First-principles data

N_O defect in a-In-Ga-Zn-O with a cation ratio of In:Ga:Zn = 10:1:1, on the site of the oxygen atom that had bonds of 1.83, 1.94 and 2.13 Å to Ga, Zn and In, EF at the bottom of the conduction band, with respect to ½N2 and ½O2 by HSE06 (relaxed in HSE06) (remark: a learned potential made the glass; not checked against measurements, and a related check on crystals missed; one site in one model; may include the glass's own relaxation; the glass itself moved as HSE06 relaxed it) → formation energy at charge +1 5.30 eV, formation energy at charge -1 4.75 eV
adsorbed Ti(NH3)I4 on N/Ti-terminated TiN(100) by r²SCAN+rVV10//rev-vdW-DF2 (remark: the same calculation in rev-vdW-DF2 missed its lab check) → energy of formation from Ti(s), HI(g), NH3(g) and H2(g) -10.22 eV
SiF3 surface species on tetragonal MoSi2(110) with Mo and Si in the outermost layer by RPBE//rev-vdW-DF2 (remark: the same calculation in rev-vdW-DF2 missed its lab check) → ΔEf (vs. HF(g), SiH4(g), H2(g)) -4.05 eV
nitrogen-on-oxygen substitutional defect in InGaZnO4 (amorphous, 3 K/ps cooling), on the site of the oxygen atom that had bonds of 1.82, 1.91 and 2.07 Å to Ga, Zn and In, EF at the bottom of the conduction band, with respect to ½N2 and ½O2 by DD-PBE0 (remark: a learned potential made the glass; not checked against measurements, and a related check on crystals missed; a single hole may be bound too weakly; one site in one model) → formation energy at charge 0 4.36 eV